{"compound": "Al₃NiPt", "system": "(112̄0) surface slab, t ≈ 8 Å, outermost Al atoms replaced with Co", "method": "r2SCAN", "total magnetic moment per atom [μB per atom]": 0.66}
{"compound": "(112̄0)-oriented rhombohedral SnGeSeTe surface", "space_group": "#160", "system": "d_slab = 4.2 Å", "method": "SevenNet-l3i5 (machine-learned potential)", "γ_surf [J/m²]": 0.16}